DFT results

- Ca2OSe (Pmmn): r²SCAN net magnetic moment μ 0.0 μB per atom